We ran r²SCAN-D4//ωB97X-D3(BJ) on the reaction Rh(OH)(g) + e⁻ → Rh⁺(g) + OH⁻(g) + e⁻ (remark: not checked against measurements; an atom's spin-orbit lowering may be too small) and found that its thermochemical onset at 0 K is 9.14 eV.
We ran PBE0-D3(BJ)//ωB97X-D3(BJ) on the gas-phase ion-pair formation e⁻ + EtCHO → CH3CH2CO⁺ + H⁻ + e⁻ (parent molecule: propanal) (remark: not checked against measurements) and found that its thermochemical onset at 0 K is 9.92 eV.
When the gas-phase ion-pair formation e⁻ + SnMe(SiH3) → SnMe⁺ + SiH3⁻ + e⁻ is calculated with r²SCAN-D4//ωB97X-D3(BJ) (remark: not checked against measurements), the thermochemical onset at 0 K is 7.65 eV.
When the gas-phase dissociative ionization e⁻ + dmap → (CH3)2NCH2CHCH3 + O⁺ + 2 e⁻ (parent molecule: 1-dimethylamino-2-propoxyl radical) is calculated with CCSD(T)//ωB97X-D3(BJ) (remark: not checked against measurements), the thermochemical onset at 0 K is 17.46 eV.
When the gas-phase dissociative electron attachment e⁻ + Rh(acac)(chd) → Rh(chd)⁻ + acac (acac: acetylacetonato, chd: 1,3-cyclohexadiene) is calculated with PBE0-D3(BJ)//ωB97X-D3(BJ) (remark: not checked against measurements), the thermochemical onset at 0 K is 3.99 eV.
When CH3⁻ formation from AcOH by gas-phase DEA with loss of neutral HOCO (parent molecule: acetic acid) is calculated with B2GP-PLYP-D3(BJ)//ωB97X-D3(BJ) (remark: not checked against measurements), the thermochemical onset at 0 K is 4.01 eV.
We ran B2GP-PLYP-D3(BJ)//ωB97X-D3(BJ) on the electron-induced dipolar dissociation of gaseous WClBr into Br⁻ and WCl⁺ (remark: not checked against measurements; a ground state's spin is unsure) and found that its thermochemical onset at 0 K is 8.62 eV.
When the polar dissociation of an isolated GeH2(AsH3) molecule to GeH2⁻ and AsH3⁺ by electron impact is calculated with CCSD(T)//ωB97X-D3(BJ) (remark: not checked against measurements), the thermochemical onset at 0 K is 9.27 eV.